Within DFT (PBEsol), a neutral Hf-on-Zr antisite in HfZr (R-3m) (32-atom cell) is found to have a density of states within about 0.4 eV of the Fermi level of 1.406 states/eV per atom.